DFT results

AlCl3/Si0.5Ge0.5(100) adsorption system, clean p(2×2) substrate with buckled dimers, adsorbed without dissociation, 0.82/nm² | RPBE-D3//r²SCAN+rVV10 (remark: the same calculation in r2SCAN+rVV10 missed its lab check; one random arrangement of the alloy) | E_ads (vs. ½ Al2Cl6) -1.12 eV
nitrogen atom adsorbed on the (111) surface of copper, lowest-energy site at a coverage of 2.0 N/nm² | RPBE on rescaled rev-vdW-DF2 geometries (remark: the same calculation in rev-vdW-DF2 missed its lab check on pure metals) | nitrogen adsorption energy ΔE_ads referenced to NH3(g) − 3/2 H2(g) (negative values are exothermic) 2.51 eV
adsorbate-free AlN(10-10), reaction AlCH3(g) → AlCH3* (adsorption of a growth species), A = 1.23 nm² per surface cell | RPBE//r²SCAN+rVV10 (remark: not checked against measurements) | reaction energy for adsorption (negative if exothermic) -2.36 eV
one H2 molecule on free-standing monolayer 1H-WS2 with one S vacancy in the upper face | HSE06-D3(BJ) on r²SCAN+rVV10 geometries (remark: r2SCAN+rVV10 missed its lab check on the few such cases measured; the molecule can also react with the sheet) | adsorption energy (in its physisorption well on the upper side, negative if bound) -0.104 eV
atomic F on the Ru(0001) surface, 1.7 F atoms/nm², most stable site | r²SCAN+rVV10 on rescaled rev-vdW-DF2 geometries (remark: the same calculation in rev-vdW-DF2 missed its lab check on pure metals) | adsorption energy (F taken from gaseous HF minus ½ H2, negative if exothermic) -0.57 eV
one H2 molecule on free-standing graphene with a divacancy | HSE06-D3(BJ) on r²SCAN+rVV10 geometries (remark: r2SCAN+rVV10 missed its lab check on the few such cases measured; the molecule can also react with the sheet) | physisorption energy E_phys (negative if exothermic) -0.062 eV
BH3 on hydroxylated monoclinic HfO2(-111) with 2.3 terminal and 2.3 bridging OH per nm², adsorbed without dissociation, 0.76/nm² | r²SCAN+rVV10 (remark: not checked against measurements) | E_ads (vs. ½ B2H6) -0.98 eV
P(ads) on the Al-terminated (110) face of Al3Ta, lowest-energy site at a coverage of 1.4 P/nm² | RPBE on rescaled rev-vdW-DF2 geometries (remark: the same calculation in rev-vdW-DF2 missed its lab check on pure metals) | phosphorus adsorption energy ΔE_ads referenced to PH3(g) − 3/2 H2(g) (negative values are exothermic) -0.58 eV